First-principles data

Formula & Case & Functional & Remark & Smallest-magnitude principal value of the ²⁹Si hyperfine tensor [MHz] & ²⁹Si hyperfine parameter A$_2$ (principal values ordered by magnitude) [MHz] & Largest-magnitude principal component of A(²⁹Si) [MHz] \\
\hline
4H-silicon carbide & complex of an O atom occupying a C lattice site and a Mg atom occupying a Si lattice site (O$_{C}$–Mg$_{Si}$), 4H polytype, charge -1, spin 1/2, on the hexagonal site of C and the quasi-cubic site of Si, about Cs symmetry, nucleus: Si with 3 C at 1.84 Å, with the most spin & HSE06 & the isotropic part lacks core polarization & -52.8 & -52.8 & -209 \\
silicon & complex of a Cl interstitial and a substitutional Se dopant (Cl$_{i}$–Se$_{Si}$), charge 0, spin 1/2, about Cs symmetry, nucleus: Si with 3 Si at 2.34 to 2.35 Å and 1 Se at 2.41 Å, 4.15 Å from the atom with the most spin & HSE06 & probably depends on the cell's size; sensitive to the k-mesh; the isotropic part lacks core polarization & 0.60 & 0.73 & -16.5 \\